Calculated properties

Formula  Space group  Case  Functional  Film refractive index at 193 nm  Film extinction coefficient at 193 nm
rhombohedral CsTi2SbO6  R3  gap: G0W0, wavelength: 193, period: 100, width: 30, height: 150  r2SCAN with the gap of G₀W₀@r2SCAN, with independent particles  2.71  0.80
monoclinic Ba2Fe4OS5  P21  gap: HSE06, wavelength: 193, period: 100, width: 30, height: 135  r2SCAN with the gap of HSE06, with independent particles  2.21  1.15
SrTa2N4  P21  gap: G0W0, wavelength: 193, period: 100, width: 30, height: 150  r2SCAN with the gap of G₀W₀@r2SCAN, with independent particles  2.23  1.21
tetragonal GaTiTaO6  P42nm  gap: HSE06, wavelength: 193, period: 100, width: 30, height: 150  r2SCAN with the gap of HSE06, with independent particles  2.37  0.92
Sr4Mg8In3Ga3Al2N16  Pm  gap: HSE06, wavelength: 193, period: 100, width: 28, height: 150  r2SCAN with the gap of HSE06, with independent particles  2.21  1.17
α-MnS  -  gap: G0W0, wavelength: 193, period: 100, width: 30, height: 150  r2SCAN with the gap of VASP's G₀W₀@r2SCAN, with independent particles  2.40  1.48
Pd19Pt2Au6O30  Immm  gap: HSE06, wavelength: 193, period: 100, width: 30, height: 150  r2SCAN, with independent particles  1.96  1.46
Co2Fe4TeSe5  Pm  gap: HSE06, wavelength: 193, period: 100, width: 30, height: 150  r2SCAN with the gap of HSE06, with independent particles  2.17  1.11